{"formula": "reaction Co(tmeda)Cl2(g) + 2/7 (CH3)2NNH2(g) → Co(s) + 6/7 tmeda(g) + 1/7 CH3N(CH3)CHCHN(CH3)CH3(g) + 4/7 HCN(g) + 2 HCl(g)", "case": "tmeda: tetramethylethylenediamine", "xc": "rev-vdW-DF2", "remark": "this method missed its lab check, putting depositions too far uphill", "electronic reaction energy [eV]": 1.61, "reaction free energy with each gas at 1 bar (200 °C) [eV]": -0.27, "reaction free energy with each gas at 1 bar (300 °C) [eV]": -0.59, "reaction free energy with each gas at 1 bar (400 °C) [eV]": -0.91}
{"formula": "reaction 10 Ti(CH3)Cl3(g) + Si2Cl6(g) + 5 H2(g) → TiSi2(s) + 9 TiCl4(g) + 10 CH4(g)", "xc": "rev-vdW-DF2", "remark": "this method missed its lab check, putting depositions too far uphill", "electronic reaction energy [eV]": -11.22, "reaction free energy with each gas at 1 bar (200 °C) [eV]": -10.93, "reaction free energy with each gas at 1 bar (300 °C) [eV]": -11.06, "reaction free energy with each gas at 1 bar (400 °C) [eV]": -11.14}
{"formula": "solid tungsten formation via WBr5(g) + 5/2 H2O(g) → W(s) + 5/4 O2(g) + 5 HBr(g)", "xc": "rev-vdW-DF2", "remark": "this method missed its lab check, putting depositions too far uphill", "electronic reaction energy [eV]": 6.98, "reaction free energy with each gas at 1 bar (200 °C) [eV]": 4.77, "reaction free energy with each gas at 1 bar (300 °C) [eV]": 4.42, "reaction free energy with each gas at 1 bar (400 °C) [eV]": 4.08}
{"formula": "reaction Pt(CH3)2(CO)2(g) + 1/3 H2(g) → Pt(s) + 1/3 C2H4(g) + 2 CO(g) + 4/3 CH4(g)", "xc": "rev-vdW-DF2", "remark": "this method missed its lab check, putting depositions too far uphill", "electronic reaction energy [eV]": 0.00, "reaction free energy with each gas at 1 bar (200 °C) [eV]": -1.46, "reaction free energy with each gas at 1 bar (300 °C) [eV]": -1.74, "reaction free energy with each gas at 1 bar (400 °C) [eV]": -2.02}
{"formula": "reaction 1/3 [CuI]3(g) + 1/8 Si2H6(g) → Cu(s) + 1/4 SiI4(g) + 3/8 H2(g)", "xc": "rev-vdW-DF2", "remark": "this method missed its lab check, putting depositions too far uphill", "electronic reaction energy [eV]": -0.58, "reaction free energy with each gas at 1 bar (200 °C) [eV]": -0.56, "reaction free energy with each gas at 1 bar (300 °C) [eV]": -0.56, "reaction free energy with each gas at 1 bar (400 °C) [eV]": -0.55}
{"formula": "reaction CoCp(CO)2(g) + 2 SiH3CH3(g) → CoSi2(s) + CpH(g) + 2 CO(g) + 3/2 H2(g) + 2 CH4(g)", "xc": "optB88-vdW//rev-vdW-DF2", "remark": "this method missed its lab check, putting depositions too far uphill", "electronic reaction energy [eV]": -0.28, "reaction free energy with each gas at 1 bar (200 °C) [eV]": -2.26, "reaction free energy with each gas at 1 bar (300 °C) [eV]": -2.66, "reaction free energy with each gas at 1 bar (400 °C) [eV]": -3.06}
{"formula": "the reaction MoCp2Cl2(g) + 10/9 O3(g) → Mo(s) + 4/3 CpH(g) + 10/3 CO(g) + 2 HCl(g)", "xc": "RPBE//rev-vdW-DF2", "remark": "this method missed its lab check, putting depositions too far uphill", "electronic reaction energy [eV]": -4.34, "reaction free energy with each gas at 1 bar (200 °C) [eV]": -8.25, "reaction free energy with each gas at 1 bar (300 °C) [eV]": -8.97, "reaction free energy with each gas at 1 bar (400 °C) [eV]": -9.69}
{"formula": "reaction 3 Ni(EtCp)2(g) + 11/2 AlCl3(g) → Ni3Al(s) + 9/2 AlCl(g) + 21 C2H2(g) + 12 HCl(g)", "xc": "rev-vdW-DF2", "remark": "this method missed its lab check, putting depositions too far uphill", "electronic reaction energy [eV]": 65.73, "reaction free energy with each gas at 1 bar (200 °C) [eV]": 40.99, "reaction free energy with each gas at 1 bar (300 °C) [eV]": 36.52, "reaction free energy with each gas at 1 bar (400 °C) [eV]": 32.02}
{"formula": "reaction Rh(acac)(cod)(g) + BH3(g) → Rh(s) + BH2OC(CH3)(CHC(CH3)(O))(g) + 19/20 CHCCHCHCCH(g) + 23/10 CH4(g)", "case": "acac: acetylacetonate, cod: 1,5-cyclooctadiene", "xc": "r2SCAN+rVV10//rev-vdW-DF2", "remark": "this method missed its lab check, putting depositions too far uphill", "electronic reaction energy [eV]": 1.07, "reaction free energy with each gas at 1 bar (200 °C) [eV]": -1.19, "reaction free energy with each gas at 1 bar (300 °C) [eV]": -1.62, "reaction free energy with each gas at 1 bar (400 °C) [eV]": -2.05}
{"formula": "reaction MoOCl4(g) + 7/3 SiH3CH3(g) → MoSi2(s) + 1/3 SiCl3CH3(g) + CO(g) + 3 H2(g) + CH4(g) + 3 HCl(g)", "xc": "r2SCAN+rVV10//rev-vdW-DF2", "remark": "this method missed its lab check, putting depositions too far uphill", "electronic reaction energy [eV]": 0.48, "reaction free energy with each gas at 1 bar (200 °C) [eV]": -2.62, "reaction free energy with each gas at 1 bar (300 °C) [eV]": -3.19, "reaction free energy with each gas at 1 bar (400 °C) [eV]": -3.76}
{"formula": "reaction ZrI4(g) + 8 SiH3Cl(g) → ZrSi2(s) + 4 SiCl2(g) + 2 SiI2(g) + 12 H2(g), per ZrI4 consumed", "xc": "optB88-vdW//rev-vdW-DF2", "remark": "this method missed its lab check, putting depositions too far uphill", "electronic reaction energy [eV]": 8.25, "reaction free energy with each gas at 1 bar (200 °C) [eV]": 2.39, "reaction free energy with each gas at 1 bar (300 °C) [eV]": 1.31, "reaction free energy with each gas at 1 bar (400 °C) [eV]": 0.21}
{"formula": "reaction Ni(EtCp)2(g) + 3 Al(N(CH3)2)3(g) → NiAl3(s) + 23/2 C2H2(g) + 9 HCN(g) + 20 H2(g)", "xc": "rev-vdW-DF2", "remark": "this method missed its lab check, putting depositions too far uphill", "electronic reaction energy [eV]": 48.98, "reaction free energy with each gas at 1 bar (200 °C) [eV]": 18.16, "reaction free energy with each gas at 1 bar (300 °C) [eV]": 12.96, "reaction free energy with each gas at 1 bar (400 °C) [eV]": 7.70}
{"formula": "reaction Ru(tmm)(CO)3(g) + 26/9 O3(g) → Ru(s) + 4 CO2(g) + 3 CO(g) + 7/3 H2(g) + 2/3 H2O(g)", "case": "tmm: trimethylenemethane", "xc": "RPBE//rev-vdW-DF2", "remark": "this method missed its lab check, putting depositions too far uphill", "electronic reaction energy [eV]": -19.31, "reaction free energy with each gas at 1 bar (200 °C) [eV]": -23.63, "reaction free energy with each gas at 1 bar (300 °C) [eV]": -24.44, "reaction free energy with each gas at 1 bar (400 °C) [eV]": -25.25}
{"formula": "the reaction Ir(C2H4)2(acac)(g) → Ir(s) + 2 CH2CO(g) + 2 C2H4(g) + 1/2 C2H2(g) + H2(g)", "case": "acac: acetylacetonate", "xc": "RPBE//rev-vdW-DF2", "remark": "this method missed its lab check, putting depositions too far uphill", "electronic reaction energy [eV]": 3.35, "reaction free energy with each gas at 1 bar (200 °C) [eV]": -0.62, "reaction free energy with each gas at 1 bar (300 °C) [eV]": -1.33, "reaction free energy with each gas at 1 bar (400 °C) [eV]": -2.03}
{"formula": "reaction 2 Ni(acac)2(g) + 13/2 [AlH(CH3)2]2(g) → Ni2Al3(s) + 4 Al(acac)(CH3)2(g) + 6 Al(CH3)3(g) + 13/2 H2(g)", "case": "acac: acetylacetonate", "xc": "RPBE//rev-vdW-DF2", "remark": "this method missed its lab check, putting depositions too far uphill", "electronic reaction energy [eV]": -7.66, "reaction free energy with each gas at 1 bar (200 °C) [eV]": -13.28, "reaction free energy with each gas at 1 bar (300 °C) [eV]": -14.35, "reaction free energy with each gas at 1 bar (400 °C) [eV]": -15.44}
{"formula": "the reaction 45/13 ZrAl3(s) + Al(CH3CH(CH2)CH3)3(g) → 37/13 Al4C3(s) + 45/13 ZrC(s) + 27/2 H2(g)", "xc": "r2SCAN+rVV10//rev-vdW-DF2", "remark": "this method missed its lab check, putting depositions too far uphill", "electronic reaction energy [eV]": 0.85, "reaction free energy with each gas at 1 bar (200 °C) [eV]": -8.68, "reaction free energy with each gas at 1 bar (300 °C) [eV]": -10.02, "reaction free energy with each gas at 1 bar (400 °C) [eV]": -11.41}